DFT results

Compound, Symmetry, Case, Method, Remark, "Hole mass by G0W0, in the heaviest direction [mₑ]"
Bi2Mg6Al3SbTe6, "P31m, no. 157", "start: r²SCAN, carriers: holes", G0W0 from r²SCAN, or more, 50